Calculated properties

[r2SCAN+rVV10] Co5Se8(001) (No. 216), 9.7 Å thick film: DOS near E_F (about ±0.2 eV) = 0.537 states/eV per atom
[DFT (LDA)] In2PSb(110) (No. 38), 3.6 Å thick film: calculated band gap E_g = 0.00 eV
[DFT-HSE06] L12 TiRh3, Sb_Rh, 1/24 substitution: DOS near E_F (about ±0.4 eV) = 0.486 states/eV per atom
[DFT-PBEsol] LaPd2Rh2Hg (No. 44): DOS near E_F (about ±0.4 eV) = 0.973 states/eV per atom, mixing energy relative to LaPd4Hg and LaRh4Hg in the F-43m structure = 36.07 meV/atom
[DFT-r2SCAN] CaScCuSe3(001) (No. 11), 16.9 Å thick film: IP = 5.00 eV
[PBEsol0] K2Ir2TeSe3 (No. 8) (remark: doubtful: it includes the strain energy of another functional's geometry): mixing energy relative to KIrTe2 and KIrSe2 in the R-3m structure = 18.19 meV/atom
[DFT-PBEsol] wolframite-type FeMoO4(110), 3.6 Å thick film: surface formation energy = 0.82 J m-2
[HSEsol] MgLaY(100) (No. 107), 5.6 Å thick film: electron work function = 2.90 eV